Calculated properties

When LaNiAs in I41md is calculated with DFT-r2SCAN, the ε2^inter(3 eV) is 8.2 and the ε2^inter(5 eV) is 8.6.
We ran DFT-r2SCAN on Mg₄Rh₇Ge₆ in Im3̄m and found that its ε2^inter(0.5 eV) is 78, its ε2^inter(0.75 eV) is 35, its ε2^inter(1 eV) is 19, its ε2^inter(1.25 eV) is 21, its ε2^inter(1.5 eV) is 23 and its ε2^inter(2 eV) is 23.
When Pt₁₂AuSb₃ in P4/mmm is calculated with DFT-r2SCAN, the ε2^inter(3 eV) is 19 and the ε2^inter(5 eV) is 7.9.
When SrRhV₂O₈ in P3̄m1 is calculated with DFT-r2SCAN, the ε2^inter(0.5 eV) is 10, the ε2^inter(0.75 eV) is 0.39, the ε2^inter(1 eV) is 0.19, the ε2^inter(1.25 eV) is 1.1, the ε2^inter(1.5 eV) is 1.9 and the ε2^inter(2 eV) is 0.84.
When Ru₃AlSi₂ in P4/mmm is calculated with DFT-r2SCAN, the ε2^inter(0.5 eV) is 15, the ε2^inter(0.75 eV) is 4.3, the ε2^inter(1 eV) is 2.0, the ε2^inter(1.25 eV) is 1.3, the ε2^inter(1.5 eV) is 1.6 and the ε2^inter(2 eV) is 5.5.
When B2 ScPt in Pm3̄m is calculated with DFT-r2SCAN, the ε2^inter(0.5 eV) is 4.0, the ε2^inter(0.75 eV) is 2.4, the ε2^inter(1 eV) is 8.7, the ε2^inter(1.25 eV) is 7.3, the ε2^inter(1.5 eV) is 6.4 and the ε2^inter(2 eV) is 6.4.
We ran DFT-r2SCAN on Zr₂B in Cmcm and found that its ε2^inter(0.5 eV) is 66, its ε2^inter(0.75 eV) is 53, its ε2^inter(1 eV) is 43, its ε2^inter(1.25 eV) is 31, its ε2^inter(1.5 eV) is 23 and its ε2^inter(2 eV) is 15.
We ran DFT-r2SCAN on Pt₁₂Ga₃Si in P4/mmm and found that its ε2^inter(3 eV) is 18 and its ε2^inter(5 eV) is 6.4.
We ran DFT-r2SCAN on CaPt₄B in P6/mmm and found that its ε2^inter(3 eV) is 13 and its ε2^inter(5 eV) is 4.6.
We ran DFT-r2SCAN on NbNiP in Pnma and found that its ε2^inter(0.5 eV) is 78, its ε2^inter(0.75 eV) is 52, its ε2^inter(1 eV) is 38, its ε2^inter(1.25 eV) is 28, its ε2^inter(1.5 eV) is 23 and its ε2^inter(2 eV) is 20.
When CaYAuIn in P4mm is calculated with DFT-r2SCAN, the ε2^inter(3 eV) is 10 and the ε2^inter(5 eV) is 4.5.
When NbNiAuAl in P4mm is calculated with DFT-r2SCAN, the ε2^inter(3 eV) is 16 and the ε2^inter(5 eV) is 11.
When SrLa2Sn2 in P4/mbm is calculated with DFT-r2SCAN, the ε2^inter(0.5 eV) is 34, the ε2^inter(0.75 eV) is 25, the ε2^inter(1 eV) is 19, the ε2^inter(1.25 eV) is 20, the ε2^inter(1.5 eV) is 20 and the ε2^inter(2 eV) is 18.
When Mg₈Au₂Sn in Cm is calculated with DFT-r2SCAN, the ε2^inter(3 eV) is 10 and the ε2^inter(5 eV) is 2.4.
When Y₅Ir₄Zn in P4/mmm is calculated with DFT-r2SCAN, the ε2^inter(0.5 eV) is 90, the ε2^inter(0.75 eV) is 59, the ε2^inter(1 eV) is 60, the ε2^inter(1.25 eV) is 36, the ε2^inter(1.5 eV) is 21 and the ε2^inter(2 eV) is 9.6.
When La₂NiIr₃Sb₄ in P4̄m2 is calculated with DFT-r2SCAN, the ε2^inter(3 eV) is 11 and the ε2^inter(5 eV) is 8.4.
We ran DFT-r2SCAN on Zr2Zn in I4/mmm and found that its ε2^inter(3 eV) is 15 and its ε2^inter(5 eV) is 8.2.
We ran DFT-r2SCAN on Hf₂BiSb in P4mm and found that its ε2^inter(0.5 eV) is 21, its ε2^inter(0.75 eV) is 7.0, its ε2^inter(1 eV) is 18, its ε2^inter(1.25 eV) is 18, its ε2^inter(1.5 eV) is 14 and its ε2^inter(2 eV) is 17.
When Ni2GaAl in Fm-3m is calculated with DFT-r2SCAN, the ε2^inter(3 eV) is 12 and the ε2^inter(5 eV) is 6.9.
We ran DFT-r2SCAN on NbNi₄Al₅ in P4/mmm and found that its ε2^inter(0.5 eV) is 75, its ε2^inter(0.75 eV) is 33, its ε2^inter(1 eV) is 24, its ε2^inter(1.25 eV) is 18, its ε2^inter(1.5 eV) is 19 and its ε2^inter(2 eV) is 15.
We ran DFT-r2SCAN on Ag3Zn in P4/mmm and found that its ε2^inter(3 eV) is 4.1 and its ε2^inter(5 eV) is 3.6.
We ran DFT-r2SCAN on Mg₂IrPt in Fm3̄m and found that its ε2^inter(0.5 eV) is 26, its ε2^inter(0.75 eV) is 24, its ε2^inter(1 eV) is 22, its ε2^inter(1.25 eV) is 25, its ε2^inter(1.5 eV) is 24 and its ε2^inter(2 eV) is 16.
When V₂WFe in Pmma is calculated with DFT-r2SCAN, the ε2^inter(0.5 eV) is 58, the ε2^inter(0.75 eV) is 55, the ε2^inter(1 eV) is 52, the ε2^inter(1.25 eV) is 43, the ε2^inter(1.5 eV) is 37 and the ε2^inter(2 eV) is 28.
We ran DFT-r2SCAN on BaAl3Ge2 in C2/m and found that its ε2^inter(0.5 eV) is 38, its ε2^inter(0.75 eV) is 18, its ε2^inter(1 eV) is 20, its ε2^inter(1.25 eV) is 18, its ε2^inter(1.5 eV) is 16 and its ε2^inter(2 eV) is 23.
We ran DFT-r2SCAN on SrCa₂MgRh in P4/mmm and found that its ε2^inter(0.5 eV) is 36, its ε2^inter(0.75 eV) is 34, its ε2^inter(1 eV) is 20, its ε2^inter(1.25 eV) is 14, its ε2^inter(1.5 eV) is 12 and its ε2^inter(2 eV) is 9.6.
We ran r2SCAN+rVV10 on CaPtBi2 in P4/nmm and found that its ε2^inter(0.5 eV) is 76, its ε2^inter(0.75 eV) is 52, its ε2^inter(1 eV) is 43, its ε2^inter(1.25 eV) is 25, its ε2^inter(1.5 eV) is 18 and its ε2^inter(2 eV) is 9.9.
We ran DFT-r2SCAN on LiPd₇ in Fm3̄m and found that its ε2^inter(0.5 eV) is 105, its ε2^inter(0.75 eV) is 58, its ε2^inter(1 eV) is 42, its ε2^inter(1.25 eV) is 34, its ε2^inter(1.5 eV) is 26 and its ε2^inter(2 eV) is 14.
We ran DFT-r2SCAN on HfFeCo₂B in P4/mmm and found that its ε2^inter(3 eV) is 19 and its ε2^inter(5 eV) is 11.
When ordered BaMg₀.₇₅Zn₀.₂₅ in P4/mmm is calculated with DFT-r2SCAN, the ε2^inter(0.5 eV) is 42, the ε2^inter(0.75 eV) is 34, the ε2^inter(1 eV) is 21, the ε2^inter(1.25 eV) is 11, the ε2^inter(1.5 eV) is 9.3 and the ε2^inter(2 eV) is 13.
We ran DFT-r2SCAN on Y5AlSi5 in Cmcm and found that its ε2^inter(0.5 eV) is 55, its ε2^inter(0.75 eV) is 24, its ε2^inter(1 eV) is 17, its ε2^inter(1.25 eV) is 14, its ε2^inter(1.5 eV) is 16 and its ε2^inter(2 eV) is 18.
We ran DFT-r2SCAN on Ca₃Ga₂Si₄ in C2/m and found that its ε2^inter(0.5 eV) is 26, its ε2^inter(0.75 eV) is 31, its ε2^inter(1 eV) is 22, its ε2^inter(1.25 eV) is 19, its ε2^inter(1.5 eV) is 10 and its ε2^inter(2 eV) is 5.7.
We ran DFT-r2SCAN on Ca₂Mg₃Ga in R3̄m and found that its ε2^inter(0.5 eV) is 94, its ε2^inter(0.75 eV) is 51, its ε2^inter(1 eV) is 34, its ε2^inter(1.25 eV) is 20, its ε2^inter(1.5 eV) is 17 and its ε2^inter(2 eV) is 10.